Within r²SCAN, TaNbO4 (P21/c) (+1.5% uniaxial strain along [100]) is found to have a density of electronic states g(E) within roughly 0.4 eV on either side of the Fermi level of 0.394 states/eV per atom, an elastic strain energy of 1.642 meV atom⁻¹ and a uniaxial tensile stress (negative in compression) of 3.056 GPa.

C5 N8 Si1 (I4̄, tetragonal) was studied in PET-OMat-S (machine-learned potential) (remark: without LO-TO splitting), where its highest phonon wavenumber at q = 0 (without LO–TO splitting) equals 1214 cm⁻¹.

Al1 As2 Cu1 Mg1 (Pmmm, orthorhombic) was studied in LDA (remark: doubtful), where its N(EF) equals 0.337 states/eV per atom.

Within PET-OMat-S (machine-learned potential), rock-salt VC ((001) biaxial strain, ε∥ = +2%, ε⊥ = 0) is found to have a softest optical mode frequency at q = 0 (negative if unstable) of 502.5 cm⁻¹.

Ba1 Hf2 O6 Pb1 (P4/mmm, tetragonal) ((001) biaxial strain, ε∥ = -4.5%, ε⊥ = 0) was studied in PBEsol, where its computed minimum direct band gap equals 3.565 eV.

Al1 Ta3 (Pm3̄n, cubic) was studied in PBE (remark: doubtful: it includes the strain energy of another functional's geometry), where its E_f equals -0.10 eV/atom. In experiments on Al1 Ta3 (phase not stated), the formation enthalpy is -37.2 kJ/mol, or -0.0964 eV/atom (298 K, Knudsen effusion mass spectrometry).

Ag3 Au2 Cu1 Sn2 (Amm2, orthorhombic) was studied in PET-OMat-S (machine-learned potential) (remark: without LO-TO splitting), where its highest phonon wavenumber at q = 0 (without LO–TO splitting) equals 151 cm⁻¹.

Hg3 S2 Te1 (P3m1, trigonal) (using the Cd₃S₂Te cell parameters) was studied in PBE, where its softest optical mode frequency at q = 0 (negative if unstable) equals 15.20 cm⁻¹.

Within MACE-MPA-0 (machine-learned potential), Bi1 In3 O6 (R3, rhombohedral) (-1% isotropic strain within the (0001) plane) is found to have an elastic strain energy of 2.152 meV atom⁻¹ and an average of the two in-plane principal stresses (tension taken as positive) of -2.452 GPa.

Cd2 Mg3 Se2 Te3 (Cm, monoclinic) was studied in r²SCAN, where its volume equals 31.4 Å3/atom.

Within rSCAN, Ni3 Pt1 Si4 (Cmc2₁, orthorhombic) (uniaxially strained by +1.6% along [010]) is found to have a density of electronic states g(E) within roughly 0.4 eV on either side of the Fermi level of 0.287 states/eV per atom, an elastic strain energy of 1.924 meV atom⁻¹ and a uniaxial tensile stress (negative in compression) of 3.167 GPa.

Within r²SCAN, Co7 Fe2 Mn1 Pt2 (Pmm2, orthorhombic) is found to have a magnetization M of 1.93 μ_B/atom.

Within PET-OMat-S+D3(BJ) (machine-learned potential), Mo1 S8 W3 (Pmm2, orthorhombic) (-1.5% isotropic strain within the (010) plane) is found to have a volume of 17.2 Å3/atom.

Within MACE-MPA-0 (machine-learned potential), Ag1 Li1 O1 (P4/mmm, tetragonal) is found to have a ΘD (elastic) of 387.2 K.

Within PBE, Al3In2N5 (R-3m) is found to have a computed bandgap of 1.87 eV.

S1 Te2 Zn3 (P3m1, trigonal) was studied in Stillinger-Weber (force field), where its K0 equals 83 GPa.